* (0 1 0) monoclinic MnMgF₄ surface (space group C2/c), 10.8-Å-thick slab: HISS electron affinity χ 2.20 eV
* cubic V₂Y₂O₇ (space group Fd3̄m), Fe replacing vanadium, 1 out of 8: HISS total spin magnetic moment of the cell 11 μB, maximum atom-resolved spin moment 4.044 μB
* hexagonal VSe₂ (space group P6₃/mmc), nanosheet, 1 ML: PBEsol+DMFT theoretical E_gap 0.00 eV
* (1 1 0) tetragonal PtGdSi surface (space group I4₁md), 4.3-Å-thick slab: hybrid DFT (HSE06) theoretical E_gap 0.00 eV
* orthorhombic Mn₃Mo₂CrFe₆ (space group Immm): GAM (remark: doubtful) DOS near EF (about ±0.4 eV) 0.950 states/eV per atom, spin polarization near EF 10.17 %, maximum atom-resolved spin moment 2.843 μB
* Au3Ag9Sn4 (space group P3m1): optB88-vdW DOS near EF (about ±0.4 eV) 0.343 states/eV per atom
* HfTiCrSi2 (space group Cmmm): DFT (LDA) (remark: doubtful: the cell and its end members may not have kept one structure) enthalpy of mixing ΔH_mix from the P4/mbm end members Hf₂CrSi₂ and Ti₂CrSi₂ 9.688 meV per atom
* V10Co (space group C2/m), (001) surface, 11.1 Å film: MEAM (force field) surface energy per unit area 2.69 J m-2
* monoclinic ZnInLaSe₃ (space group P2₁/m): hybrid DFT (HSE06) elastic Debye temperature θD 174.8 K
* tetragonal ZnPd₂Zr₃ (space group P4mm): hybrid DFT (HSE06) DOS near EF (about ±0.4 eV) 0.622 states/eV per atom
* rhombohedral ZrBrCl (space group R3m), nanosheet, 3-layer stack: DFT (LDA) (remark: doubtful: the gap is so narrow that the bands may be inverted) conduction-band effective mass 0.79 m_0
* tetragonal Ni₅AgSe₈ (space group I4̄m2), neutral antisite Se on the Ni sublattice (4-fold site), pure-element reservoirs, 28-atom supercell: DFT (r2SCAN) defect formation enthalpy ΔHf 1.54 eV
* FeCoGa (space group I4mm), (100) surface, 5.7 Å film: DFT (r2SCAN) workfunction 4.13 eV
* (1 0 0) orthorhombic InAgS₂ surface, 3.5-Å-thick slab: DFT (r2SCAN) E_vac − E_VBM 5.86 eV
* (112̄0) rhombohedral In₃Au₃Sb surface (space group R3̄), 8.3-Å-thick slab: r2SCAN+D3(BJ)-ATM (remark: doubtful: it includes the strain energy of another functional's geometry) surface energy per unit area 0.44 J m-2
* orthorhombic WNb₂TaS₈ (space group Imm2), neutral antisite Ta on the Nb sublattice, calculated in a cell of 24 atoms: rVV10 (remark: doubtful: the cells may differ in a second way, such as a distortion that only some of them made, so their differences needn't come from the stated change) DOS near EF (about ±0.4 eV) 0.568 states/eV per atom
* trigonal Ni₅Pd₂Co₇ (space group P3m1), Au replacing Pd (next to 6 Ni and 6 Pd), 16.7% Au doping: DFT-PBEsol DOS near EF (about ±0.4 eV) 1.218 states/eV per atom, spin polarization near EF -60.90 %, total spin magnetic moment of the cell 45.06 μB, maximum atom-resolved spin moment 1.781 μB
* tetragonal Al₄Fe₅Si (space group P4/mmm): DFT-PBEsol (remark: doubtful; without LO-TO splitting) highest optical phonon frequency at Γ 373 cm^-1
* orthorhombic Zn₃BeO₄ (space group Pmn2₁), Cd replacing Zn (site 2 of 2), 1 out of 12: r2SCAN+D4 substitution energy E_sub 1.27 eV
* (0 0 1) tetragonal Nb₂Ti surface (space group I4/mmm), 9.6-Å-thick slab: HSEsol workfunction 3.78 eV
* NbSe4 (space group C2/c), Ta substituting for Nb, 1 in 6: DFT-PBEsol DOS near EF (about ±0.4 eV) 0.256 states/eV per atom
* (0 0 1) orthorhombic MgCaS₂ surface (space group Cmcm), 16.4-Å-thick slab: rSCAN theoretical Eg^dir 3.659 eV
* monoclinic P₂S₅ (space group C2/c): vdW-DF2 theoretical widest DOS gap near the Fermi level EF 1.526 eV, theoretical energy separation between the highest filled and lowest empty states 1.526 eV
* (0 1 0) monoclinic Cu₂AgCa₂ surface (space group C2/c), 11.1-Å-thick slab: DFT (r2SCAN) workfunction 3.10 eV
* ScCuB (space group Cmcm): hybrid DFT (HSE06) theoretical E_gap 0.00 eV
* (1 0 0) tetragonal CrBaO₄ surface (space group I4₁/amd), 7.8-Å-thick slab: DFT-PBEsol surface energy per unit area 0.23 J m-2
* monoclinic SnCu₂Te₃ (space group Cm), Se replacing Te (next to 3 Cu and 1 Sn), 1 out of 15: DFT (r2SCAN) substitution energy E_sub -0.24 eV
* Zr6CO2 (space group P-31m): OFR2 DOS near EF (about ±0.2 eV) 0.862 states/eV per atom
* (1 0 0) orthorhombic Ga₂PdHf surface (space group Pnma), 9.8-Å-thick slab: r2SCAN+SOC (remark: doubtful: it includes the strain energy of another functional's geometry) surface energy per unit area 1.87 J m-2
* (0 1 0) orthorhombic HfBa₂OS₃ surface (space group Immm), 5.0-Å-thick slab: DFT-PBEsol surface energy per unit area 0.55 J m-2
* monoclinic Zn₂SSe (space group Cm), Cl replacing S (site 1 of 3), 1 out of 9: SevenNet-l3i5 (machine-learned potential) substitution energy E_sub 0.17 eV
* ZrTi4Ir (space group C2/m): PET-OMat-S (machine-learned potential) mean atomic volume 17.4 Å3/atom